DFT results

Formula  Symmetry  System  Method  Remark  Result
silver selenate  Fddd  hole transport  HSE06 with spin–orbit coupling  -  Seebeck coefficient at 300 K and a carrier concentration of 1e+18 cm⁻³ 768 μV K⁻¹; Seebeck coefficient at 300 K and a carrier concentration of 1e+19 cm⁻³ 570 μV K⁻¹; Seebeck coefficient at 300 K and a carrier concentration of 1e+20 cm⁻³ 372 μV K⁻¹; Seebeck coefficient at 300 K and a carrier concentration of 1e+21 cm⁻³ 176 μV K⁻¹
Ca5Al2P6  Pbam  temp. 300 K  r2SCAN meta-GGA  -  frequency below which phonons contribute 50% of κL in 100 nm grains 90 cm⁻¹; frequency below which phonons contribute 90% of κL in 100 nm grains 195 cm⁻¹
fluorite-type mercuric fluoride  -  conduction electrons  HSE06 with spin–orbit coupling  -  Seebeck coefficient at 300 K and a carrier concentration of 1e+18 cm⁻³ -357 μV K⁻¹; Seebeck coefficient at 300 K and a carrier concentration of 1e+19 cm⁻³ -172 μV K⁻¹; Seebeck coefficient at 300 K and a carrier concentration of 1e+20 cm⁻³ -49 μV K⁻¹
Ca2ZnAs2  Cmc2_1  -  r2SCAN meta-GGA  -  mean Ca on-site force constant 77 N/m; mean Zn on-site force constant 80 N/m; mean As on-site force constant 107 N/m
samarium oxyfluoride  Pnma  -  r2SCAN meta-GGA  -  mean Sm on-site force constant 251 N/m; mean O on-site force constant 192 N/m; mean F on-site force constant 70 N/m
CaWF6  R-3  -  r²SCAN+U  without LO-TO splitting  highest optical phonon frequency at Γ 638 cm⁻¹
calcite-type scandium borate  R-3c  conduction electrons  HSE06 with spin–orbit coupling  -  Seebeck coefficient at 900 K and a carrier concentration of 1e+18 cm⁻³ -779 μV K⁻¹; Seebeck coefficient at 900 K and a carrier concentration of 1e+19 cm⁻³ -581 μV K⁻¹; Seebeck coefficient at 900 K and a carrier concentration of 1e+20 cm⁻³ -384 μV K⁻¹; Seebeck coefficient at 900 K and a carrier concentration of 1e+21 cm⁻³ -196 μV K⁻¹
BaZn2Si2O7  Cmcm  electrons  r²SCAN with spin–orbit coupling  -  (PF/τ)_max (300 K) 2.7 ×10¹⁰ W/(m K² s); (PF/τ)_max (600 K) 7.5 ×10¹⁰ W/(m K² s); (PF/τ)_max (900 K) 14 ×10¹⁰ W/(m K² s)